Simulation summary

lithium tantalate (LiTaO3) (P4/mbm, no. 127); DFT (PBEsol); energy relative to the R3c structure 91.44 meV/atom